CsCl-type ScAl, Sc-site Ta, sublattice concentration 1/16 | LDA (remark: doubtful: it includes the strain energy of another functional's geometry) | substitution energy: 1.5 eV
Si2GeO6 (C2), neutral missing O atom (site 2 of 3), pure-element reservoirs, 36-atom supercell | PBE (remark: doubtful) | formation energy E_f: 5.3 eV
TiIrBr6 (C2/c) | r2SCAN | magnetic moment per atom: 0.1 μB/atom
LaCd4 (Fmmm) | WC | density of electronic states g(E) within roughly 0.4 eV on either side of the Fermi level: 0.675 states/eV per atom
InGa3O6 (Cm), neutral O vacancy (site 2 of 6), 30-atom cell, from the pure elements | PBE | formation energy E_f: 3.9 eV
W3Ge2Si4 (Fmm2) | optB86b-vdW | density of electronic states g(E) within roughly 0.2 eV on either side of the Fermi level: 0.118 states/eV per atom
Ta2O5 (010) (Pmmn), thickness t = 19.7 Å | LAK (remark: doubtful: it includes the strain energy of another functional's geometry) | γ_surf: 0.8 J/m2
Sn2Pt2SSe7 (P3m1), neutral interstitial Se, periodic cell with 36 atoms | vdW-DF-cx | density of electronic states g(E) within roughly 0.4 eV on either side of the Fermi level: 0.283 states/eV per atom
MnVO4 (100) (Pmn21), thickness t = 7.2 Å | PBE | workfunction: 5.7 eV
lautite (CuAsS) (Pnma) | PBEsol | density of electronic states g(E) within roughly 0.4 eV on either side of the Fermi level: 0.106 states/eV per atom
zinc-blende InSb (F-43m), In-site Sn, sublattice concentration 1/16 | MACE-MPA-0 (machine-learned potential) | substitution energy: 0.5 eV
ilmenite-type MgGeO3 (0001), thickness t = 4.6 Å | PET-MAD-S 1.6 (machine-learned potential) | γ_surf: 1.1 J/m2
pyrite-type PdAs2 (001), thickness t = 6.1 Å | r2SCAN | CBM depth below vacuum: 4.9 eV
BiSbSeTe2 (P1), neutral missing Sb atom (next to 4 Se and 2 Te), pure-element reservoirs, 30-atom supercell | SevenNet-l3i5+D3(BJ) (machine-learned potential) | formation energy E_f: 1.2 eV
TaTi3Si4 (Pmmm), neutral missing Si atom (site 1 of 2), pure-element reservoirs, 32-atom supercell | PBE | formation energy E_f: 2.0 eV
La2ZnTiO6 (R-3), Hf substituting for La, 1 in 6 | PET-OMat-S (machine-learned potential) | substitution energy: 1.1 eV